- Be4BC (P4/mmm, No. 123): r2SCAN density ρ 2.22 g/cm3, signed distance to the hull of all other phases (positive above) 91 meV atom⁻¹, cohesive energy 4.90 eV per atom, DOS at the Fermi level 0.14 per eV per atom